First-principles data

- freestanding HfO₂ membrane with (001) faces and 6 cation layers, derived from the tetragonal P42/nmc polymorph, Miller indices referred to a 3.6 × 3.6 × 5.2 Å cell, 2 H₂O adsorbed per 25 Å² surface cell on each side: r2SCAN+rVV10 (remark: not checked against measurements; the film left that phase as it relaxed, and what it became depends on the search; sensitive to the arrangement of H; the k-mesh can miss a band edge) two-surface average ionization energy (IE) 6.53 eV, mean of the top- and bottom-surface EAs 1.75 eV
- quartz (SiO₂) in P3₂21, No. 154, Mg atom occupying a Si lattice site next to a Mg atom occupying a Si lattice site (MgSi–MgSi), charge -1, spin 1/2, about C1 symmetry, nucleus: Mg with 4 O at 1.84 to 2.20 Å, part of the defect, 4.64 Å from the atom with the most spin: DD-PBE0 on HSE06 geometries (remark: the isotropic part lacks core polarization) isotropic HFCC of magnesium-25 0.00 MHz, anisotropic ²⁵Mg hyperfine coupling constant b (A∥ = a + 2b) -0.04 MHz
- diamond-cubic Ge in Fd-3m, Al on Ge's site next to S on Ge's site, net spin 0 μB at charge +1 and 1 μB at charge 0: HISS + one-dimensional multiphonon theory with HSE06 coupling (remark: from an extrapolated curve; other routes probably dominate; such values missed their lab check badly, and real capture can be far faster) direct nonradiative multiphonon electron capture cross section at T = 300 K, initial charge state +1 7.5e-18 cm²
- beta-Ga₂O₃, Ga vacancy next to a N atom occupying an O lattice site (VGa–NO), mean bond lengths 1.84 Å to the 4 O neighbours of the Ga site and 1.87 Å to the 3 Ga neighbours of the O site, net magnetization 1 μB at charge -1 and 0 μB at charge -2, metastable configuration of charge -2: r²SCAN (remark: one charge is never the lowest (negative U); a lower electronic state was found; such values missed their lab check) E_rel (q = -1, from the q = -2 geometry) 1.60 eV, S (q = -1, from the q = -2 geometry) 56, effective phonon energy at charge -1, -1/-2 configuration coordinate 25 meV, E_rel (q = -2, from the q = -1 geometry) 1.39 eV, S (q = -2, from the q = -1 geometry) 42, effective phonon energy at charge -2, -1/-2 configuration coordinate 28 meV
- heavily Mn-doped In₂O₃ (Ia-3) with 3.12% substitution on the In sublattice (9.5×10²⁰ cm⁻³), periodically repeated neutral dopants, site with 6 O neighbors and point symmetry 2, r2SCAN lattice constants of the pristine host, no SOC: HSE06 on r2SCAN geometries (remark: not checked against measurements; another form is close in energy, and other methods may prefer it) mean energy of the minority-spin Mn d level in the conduction band above the valence band edge 6.00 eV, lower edge of the minority-spin Mn d resonance in the conduction band relative to the valence band maximum 5.59 eV, upper band edge of the Mn d level (minority spin) in the CB above the VB edge 6.55 eV, occupancy of the minority-spin Mn d level in the conduction band 0.0 %, on-site Mn contribution to the minority-channel Mn d state in the conduction band 66 %
- a bilayer of WSiGeN4 (N-Si-N-W-N-Ge-N from the bottom) in AbBcBbA AbBcBbA stacking, sites lettered from the bottom, anions in capitals: HSE06-D3(BJ) on r2SCAN+rVV10 geometries (remark: not checked against measurements) electrostatic potential jump from the vacuum below to the vacuum above -1002.6 mV
- NbC in Fm-3m, No. 225, tensile axis ∥ [111], all other σij = 0: r²SCAN Young's modulus E in the linear elastic regime 454 GPa
- Ir(cod)Cp adsorbed on Ir(111) precovered with 5.6 CO per nm², 1.61 nm² cell, cod: 1,5-cyclooctadiene: rev-vdW-DF2 d_min(C–Ir), adsorbate C to surface Ir 2.15 Å, longest intra-adsorbate Ir-C bond length 2.33 Å, r_max(C–C), adsorbate-internal bonds 1.54 Å, length of the C–H bond in the adsorbed state 1.17 Å
- dissociation of adsorbed AlCl₃ into adsorbed AlCl₂ and Cl on Co(0001): harmonic transition-state theory on optB88-vdW//rev-vdW-DF2 (remark: the same calculation in rev-vdW-DF2 missed its lab check on barriers; it probably has a faster way to split; an earlier saddle may be higher; a reactant or product has no intact minimum) log10 of the reverse rate coefficient in s⁻¹ per surface site at 300 °C, for unit coverages of the reacting species 11.0
- α-AlF3(01-12) at its fivefold site, ligand transfer F* + CCl4 → Cl* + CFCl3, which hands Cl to a top Al atom (originally bonded to 5 F), 1.92 nm² cell: HSE06-D3(BJ)//r2SCAN+rVV10 (remark: r2SCAN+rVV10 missed its lab check on barriers; the ligand ends on another atom; the saddle may be that of another motion) effective barrier including desorption, defined as the largest rise from any state to a later state 0.63 eV
- Al(CH3)2Cl adsorbed on Al/Sc-terminated Al3Sc(111) precovered with 2.5 (MeCp) per nm², cell cross-section 2.03 nm^2: rev-vdW-DF2 (remark: the surface itself rearranges; the layer rearranges into a higher form than its reference, and a lower one may exist; may include a further rebuilding of the surface) shortest Al_ads–Al_surf distance 2.98 Å, d_min(Al–Sc), adsorbate Al to surface Sc 3.22 Å, d_min(Cl–Sc), adsorbate Cl to surface Sc 2.59 Å, longest intra-adsorbate Al-C bond length 2.00 Å, length of the Al–Cl bond in the adsorbed state 2.31 Å
- beta-Si₃N₄, N vacancy next to a Hf atom occupying a Si lattice site (VN–HfSi), charge -2, spin 1/2, on the N site with 3 Si at a mean 1.74 Å, about Cs symmetry, nucleus: N with 3 Si at 1.71 to 1.82 Å, 3.84 Å from the atom with the most spin, mean of 2 alike: DD-PBE0 on HSE06 geometries isotropic hyperfine parameter A_iso of ¹⁴N 9.77 MHz, ¹⁴N dipolar HFCC A_dip (A∥ = A_iso + 2A_dip) 0.79 MHz, ¹⁴N quadrupole coupling constant e²qQ/h -2.34 MHz, Voronoi spin population of the atom 0.023 electrons
- PtAl₂ in Fm-3m, No. 225, Ti atom occupying a Pt lattice site (TiPt), chemical potentials bounded by the elemental phases or spontaneous vacancy formation, competing compounds not considered: PBEsol on r2SCAN geometries (remark: not checked against measurements) Ti impurity formation energy in the Pt-rich limit, referenced to bulk Ti 4.35 eV, Ti impurity formation energy in the Al-rich limit, referenced to bulk Ti 1.75 eV
- cubic BN (F-43m) with a 1.56% C fraction on the B sublattice (1.3×10²¹ cm⁻³), ordered neutral dopants, r2SCAN lattice parameters of the pristine host, site symmetry 3m, spin-orbit coupling neglected: r²SCAN (remark: not checked against measurements) calculated host Eg without dopants 4.991 eV
- ML NbOI₂ (NbOI₂ structure), at -2% strain along the halogen-bridged axis with the other axis held, in a form with no polar shift, on the polar form's lattice: r²SCAN (remark: not checked against measurements) relative energy (polar phase set to zero) 47.44 meV per 8-atom cell
- beryllium-doped 4H-SiC (P6_3mc) containing 1.3×10²¹ cm⁻³ of substitutional Be_C (2.78% of that sublattice), periodic supercell, dopant charge state q = 0, k site next to 4 Si, undoped r2SCAN cell parameters, site point group 3m, SOC not included: TASK on r2SCAN geometries (remark: not checked against measurements; another form is close in energy, and other methods may prefer it) valence-band velocity renormalisation factor relative to the pristine band, unfolded, at one hole per dopant 0.96, Bloch character retained by the unfolded valence band at the energy to which one hole per dopant would empty it 72 %, Be character of the VB at the one-hole-per-dopant Fermi level 0.6 %, share of the band on the replaced atom before doping, valence band, at the level that one hole per dopant would reach 2.0 %
- freestanding ZrO₂ membrane with (101) faces and 6 cation layers, derived from the tetragonal P42/nmc polymorph, Miller indices referred to a 3.6 × 3.6 × 5.2 Å cell, clean surfaces, 2 Sc substituting for Zr and 1 O vacancy per 45 Å² cell, dopants in the central layers: LDA on r2SCAN+rVV10 geometries (remark: not checked against measurements; the doped film is only metastable; includes a rearrangement of a face) Sc solution energy with bixbyite Sc₂O₃ as source and monoclinic ZrO₂ as sink 0.555 eV per Sc, absolute change in vacuum-level offset upon doping 0.33 eV
- cubic Y2O3 in Ia-3, Al on Y's site, charge +1, spin 1/2, on the Y site with 6 O at a mean 2.28 Å, about C1 symmetry, nucleus: O with 1 Al at 1.87 Å and 3 Y at 2.39 to 2.57 Å, 2.77 Å from the atom with the most spin: HSE principal component of A(¹⁷O) with the smallest absolute value 4.06 MHz, intermediate-magnitude principal value of the ¹⁷O hyperfine tensor 4.40 MHz, principal component of A(¹⁷O) with the largest absolute value -38.3 MHz, A_iso^core(¹⁷O) 12.0 MHz
- the gas-phase dissociative electron attachment e⁻ + Ta(CH2SiMe3)Cl4 → Ta(CH2SiMe3)Cl3 + Cl⁻: PBE0-D3(BJ)//ωB97X-D3(BJ) (remark: not checked against measurements) thermodynamic threshold (T = 0 K) 0.40 eV
- the reaction HfCp2Cl* → HfCpCl* + (Cp)* on Si-terminated HfSi(210) (axes b < c < a): RPBE//rev-vdW-DF2 (remark: this method puts whole depositions too far uphill) ΔE_rxn (species adsorbed separately) -0.75 eV
- FE Hf₀.₅Zr₀.₅O₂(001) (Pca2_1) between (001)-oriented copper plates with no voltage across them, 8 cation layers, ordered cation arrangement, fcc copper pseudomorphic to the film, single ferroelectric domain, abrupt junctions, P relative to centrosymmetric cubic fluorite: self-consistent HSE06 on r2SCAN+rVV10 geometries (remark: the same calculation in HSE06 missed its lab check; a hybrid is unreliable in the metal) Φn (P pointing away from the interface) 2.13 eV, n-type SBH (polarization into the interface) 2.45 eV, Schottky barrier for holes ΦBp (P away from the contact) 3.63 eV, hole barrier Φh at the interface with positive bound polarization charge 3.31 eV
- isolated Ag adatom on Al(111) under 1.5% biaxial compressive strain: transition-state theory on RPBE with r2SCAN+rVV10's prefactor (remark: not checked against measurements; only a scale, as the barrier is under 3 kT) hopping rate per path in the easiest direction at 25 °C 1.1e+11 s⁻¹, hopping rate per path in the easiest direction at 100 °C 1.8e+11 s⁻¹, hopping rate per path in the easiest direction at 250 °C 3.2e+11 s⁻¹, hopping rate per path in the easiest direction at 400 °C 4.4e+11 s⁻¹
- Si₀.₅Ge₀.₅(100) with every Si–Ge dimer saturated by OH (on Si) and H (on Ge), adjacent dimers in a row oppositely oriented, C atom (in C3H9Si; bonded to 3 H and Si; one of 3 alike) of reacted SiHMe3 (split into C3H10OSi (with OH from the slab, with no bond to the surface) and H (on Si)), adsorbed at a surface density of 0.82 × 10¹⁴ per cm²: r2SCAN ΔSCF on r2SCAN+rVV10 geometries (remark: its lab check passed, but had no case like this; one random arrangement of the alloy; other products may be lower) C 1s core-level binding energy (CLBE, from the surface's pre-adsorption vacuum level, aligned to one measured peak) 288.69 eV
- SiH(CH₃)₃* dissociation to SiH(CH₃)₂* + CH₃* on CH₃-precovered Ru(0001) (5.9 CH₃ nm⁻²), cell cross-section 1.02 nm^2: optB88-vdW//rev-vdW-DF2 (remark: the same calculation in rev-vdW-DF2 missed its lab check on clean surfaces' barriers; only an estimate, as no saddle converged; the clean surface's value is doubtful) change in apparent activation energy relative to the clean surface, both measured from the gas phase -0.53 eV
- otherwise H-covered C(001)-2×1 (diamond), reaction PH2* → PH* + H* (decomposition of an adsorbed fragment; the group's H moves to a surface C atom that is bonded to its site) at the two atoms of one dimer (C-PH2 and bare C), periodic surface cell, 1.01 nm²: transition-state theory on HSE06-D3(BJ)//r2SCAN+rVV10 (remark: r2SCAN+rVV10 missed its lab check on barriers) log10(k/s⁻¹) at 700 °C 9.7, log10(k/s⁻¹) at 900 °C 10.2, log10(k/s⁻¹) at 1100 °C 10.7
- RuSi in Pm-3m, No. 221, I bound to the Ru vacancy, I coordinated by 8 Si and 6 Ru: RPBE on rescaled r2SCAN geometries (remark: not checked against measurements; the small cell strains the interstitial, raising its energy) interstitial I–vacancy binding energy without zero-point correction (positive = attractive) 4.79 eV, energy released when the vacancy captures an interstitial I atom (positive if exothermic, with r²SCAN zero-point correction) 4.80 eV
- reaction Hf(cyclo[CCHCHCHCH])Cp(NH)* → Hf(cyclo[CCHCHCHCH])(NH)* + (Cp)* on Hf/N-terminated HfN(100): harmonic transition-state theory on RPBE//rev-vdW-DF2 log10 of the forward rate coefficient in s⁻¹ at 200 °C 2.8, log10 of the forward rate coefficient in s⁻¹ at 300 °C 4.5, log10 of the forward rate coefficient in s⁻¹ at 400 °C 5.7, log10 of the reverse rate coefficient in s⁻¹ per surface site at 300 °C, for unit coverages of the reacting species 8.1
- amorphous Ga-Zn-O with Ga:Zn = 1:2, Ga atom (with a share of the trapped electrons; neighbours O at 1.90, 1.94 and 1.97 Å; nearest metal Zn at 2.40 Å; 1.92 Å from the defect) at an O vacancy holding one H (charge -1; as H on metal; the missing O was bonded to 2 Ga and 1 Zn; nearest metals Zn at 1.8 Å, Ga at 1.9 Å, Ga at 2.1 Å, Zn at 2.7 Å and Ga at 3.4 Å): r²SCAN (remark: not checked against measurements; a learned potential made the glass; metals trap two of the electrons, and in HSE06 such forms are almost never as stable as charge +1; without the cell's charged background, about 0.2 eV higher per unit of positive charge; with the core hole its sign may differ) initial-state ΔBE(Ga 1s) vs. the Ga mean in the defect-free film -0.05 eV, Ga 1s binding energy shift without final-state effects, relative to the same atom in the absence of the defect -0.53 eV
- ZnInGaO4 in R3m, P on In's site, ordered model, charge +2, no free-carrier scattering, 1e20 defects/cm³: PBEsol (partly with r2SCAN force constants) + T-matrix and Boltzmann transport (remark: the same calculation in r2SCAN missed its lab check on dopants that give free carriers; the defect's scattering is probably a little low; the real, disordered material conducts heat much less well) average inverse relaxation time for phonon-defect scattering at 0.5 THz 0.044 ns⁻¹, average inverse relaxation time for phonon-defect scattering at 1 THz 0.73 ns⁻¹, average inverse relaxation time for phonon-defect scattering at 1.5 THz 3.8 ns⁻¹, average inverse relaxation time for phonon-defect scattering at 2 THz 16 ns⁻¹
- α-Al2O3 in R-3c, C on Al's site next to Ga on Al's site, in its lowest form at each charge: DD-r2SCAN (remark: the supercell may bias an open shell's anisotropy; not checked against measurements) rate of change of the formation energy with equibiaxial tensile strain in (001), charge +3, Fermi level at the top of the valence band 119 meV/%, lowest slope of formation energy vs. tensile strain among defect orientations, uniaxial stress along [100], charge +3, Fermi level at the valence band maximum 38 meV/%, formation energy change per unit tensile strain under [100] uniaxial stress, highest value over orientations, q = +3, EF at the valence band maximum 50 meV/%
- HF₂⁻ attack on a Si(OSiH₃)F₂-OSiH₃ cluster representing SiO₂ with Si–O bond rupture in aqueous medium, microsolvated by 4 extra waters, 1 mol/L etchant, associative route: B3LYP-D4/C-PCM (remark: this method missed its lab check; rough, as its top isn't a saddle) Gibbs free energy increase at 25 °C between the two points that define the ωB97M-V barrier 33.4 kJ mol⁻¹
- amorphous In-Ga-Zn oxide (In:Ga:Zn = 3:2:1), O atom (neighbours In at 2.06 Å (which has 4 O), In at 2.21 Å (5 O), In at 2.21 Å (6 O), In at 2.37 Å (6 O); 2.76 Å from the defect) at an O vacancy (charge +2; the missing O was bonded to 4 In; nearest metals In at 2.2 Å, In at 2.4 Å, In at 2.5 Å, In at 2.5 Å and In at 3.0 Å), 1 eV broadening, energy scale calibrated to ZnO's measured peak: LAK with a full core hole on r2SCAN geometries (remark: not checked against measurements; a learned potential made the glass) O K-edge XAS peak cross-section (1st of 3 peaks) 0.96 Mb, peak absorption cross section at the oxygen K edge (2nd peak out of 3) 0.83 Mb, oxygen K-edge X-ray absorption cross section at peak 3 of 3 0.38 Mb